First-principles data

PbZnCa [No. 186] by r²SCAN + spin-orbit coupling (remark: The undoped crystal's own electrons and holes change the coefficient by 10 μV/K or more up to 10²⁰ per cm³ at 300 K, up to 10²⁰ at 600 K and up to 10²¹ at 900 K, and the second set's often at heavier doping and lower temperature too. Those values, of which some even have their sign reversed, hang on the overlap, and on giving electrons and holes the same relaxation time. r2SCAN can close a real gap. HSE06 gives these bands no gap) -> thermopower S (undoped, T = 300 K) -30 uV/K, thermopower S (undoped, T = 600 K) -54 uV/K, thermopower S (undoped, T = 900 K) -66 uV/K
Sc2Ba2O5 [No. 46] by HSE06 -> electronic contribution to the dielectric constant 3.73, index of refraction 1.93, refractive index anisotropy (Δn) 0.010, reflectance in the transparent region below the gap 0.101, electronic polarisability 16.7 Å³ per formula unit
Sr7ZrB6O18 [No. 148] by r2SCAN -> specific heat at constant volume at 298 K 0.519 J g⁻¹ K⁻¹
SnInAgS4 [No. 74] by r²SCAN + spin-orbit coupling (remark: The undoped crystal's own electrons and holes change the coefficient by 10 μV/K or more up to 10¹⁹ per cm³ at 900 K, and the second set's often at heavier doping and lower temperature too. Those values hang on the gap, and on giving electrons and holes the same relaxation time. r2SCAN usually makes a gap too narrow. HSE06 gives these bands a gap of 1.45 eV) -> ratio of electrical conductivity to relaxation time at 600 K without doping 0.0013 ×10¹⁸ per Ω m s, ratio of electrical conductivity to relaxation time at 900 K without doping 0.046 ×10¹⁸ per Ω m s
CmHCl2 [No. 160], for T = 600 K by r²SCAN+rVV10 -> upper cut-off frequency enclosing 50% of the integrated spectral thermal conductivity κ(ω) 52 cm^-1, upper cut-off frequency enclosing 90% of the integrated spectral thermal conductivity κ(ω) 110 cm^-1
Al2Be3Si6O18 [No. 192], for T = 600 K by r2SCAN -> lattice contribution to the thermal conductivity 7.7 W m-1 K-1, phonon thermal conductivity of the isotopically pure crystal 7.8 W m-1 K-1, κph with boundary scattering for 100 nm grains 5.1 W m-1 K-1, lattice thermal diffusivity αL 2.6 mm²/s, constant-volume volumetric heat capacity ρc_v 2.98 MJ/(m³ K), heat-capacity-weighted anharmonic phonon linewidth as a percentage of frequency 2.5
Ge4Te3Se [R3m] by HSE06 + spin-orbit coupling -> intrinsic S at T = 300 K (DOS scattering model) -299 uV/K, intrinsic S at T = 600 K (DOS scattering model) -172 uV/K, intrinsic S at T = 900 K (DOS scattering model) -114 uV/K
BiS2 [No. 4] by HSE06 + spin-orbit coupling -> undoped Seebeck coefficient along the best-conducting direction at 600 K -293 uV/K, undoped Seebeck coefficient along the best-conducting direction at 900 K -318 uV/K, Seebeck coefficient S of the undoped material at 600 K along the axis of second-highest conductivity -384 uV/K, Seebeck coefficient S of the undoped material at 900 K along the axis of second-highest conductivity -240 uV/K, intrinsic thermopower along the third most conductive direction at 600 K 187 uV/K, intrinsic thermopower along the third most conductive direction at 900 K 116 uV/K
cubic Mn7CdO12 by r²SCAN+U -> mean phonon frequency ⟨ω⟩ for Cd atoms 79 cm^-1, mean phonon frequency ⟨ω⟩ for Mn atoms 276 cm^-1, mean phonon frequency ⟨ω⟩ for O atoms 387 cm^-1
RuGdSr2O6 [No. 14], for T = 600 K by r2SCAN -> single-grain lattice thermal conductivity κl (a axis, 100 nm grain) 1.5 W m-1 K-1, phonon thermal conductivity in the b direction inside one 100 nm grain 1.4 W m-1 K-1, single-grain lattice thermal conductivity κl (c axis, 100 nm grain) 1.5 W m-1 K-1
KLi6TaO6 [R-3m], holes by r²SCAN + spin-orbit coupling -> maximum S²σ/τ at 300 K for abs(S) ≥ 100 μV/K 6.3 ×10¹⁰ W/(m K² s)
Pt3Ca2Si [No. 166] by PBEsol + spin-orbit coupling -> phonon energy at 50% accumulation of the 77 K electrical resistivity 11 meV
In2Fr3Br9 [No. 167] by r²SCAN+rVV10 -> E_above_hull 0.0 meV per atom, crystal density 5.43 g/cc, formation energy per atom including spin-orbit coupling -1.507 eV per atom
ordered BeSn0.5Ge0.5P2 [No. 82] by r2SCAN -> root-mean-square displacement of beryllium along the c axis at 298 K 0.089 Å, r.m.s. amplitude of thermal vibration of Be transverse to the c-axis at T = 298 K 0.089 Å, root-mean-square displacement of tin along the c axis at 298 K 0.079 Å, r.m.s. amplitude of thermal vibration of Sn transverse to the c-axis at T = 298 K 0.077 Å, root-mean-square displacement of germanium along the c axis at 298 K 0.076 Å, r.m.s. amplitude of thermal vibration of Ge transverse to the c-axis at T = 298 K 0.076 Å
Mo2AlCsO8 [No. 164] by r2SCAN (remark: has imaginary modes) -> electronic contribution to the dielectric constant 2.81, index of refraction 1.68, refractive index anisotropy (Δn) 0.034, reflectance in the transparent region below the gap 0.064, electronic polarisability 19.5 Å³ per formula unit, maximum polar-mode LO frequency ωLO 1007 cm^-1
ordered Cd0.5Zn0.5GeAs2 [No. 82] by r2SCAN -> linear strain along a (%) per 1% increase in volume 0.33, percent change in lattice parameter c per 1% change in volume 0.34